Simulation summary

wurtzite AlN in P63mc, Tc on Al's site, charge +2, spin 1, about C3v symmetry, nucleus: Tc with 4 N at 1.89 to 1.94 Å, part of the defect and with the most spin by HSE06 (remark: transition-metal guests' couplings missed their lab check; the orbital term is left out, and may be large) => principal value of A(⁹⁹Tc) smallest in magnitude -219 MHz, ⁹⁹Tc HFC tensor principal component (intermediate in magnitude) -296 MHz, ⁹⁹Tc hyperfine A-tensor eigenvalue with the largest absolute value -296 MHz, ⁹⁹Tc isotropic HFCC from core polarisation alone -73.0 MHz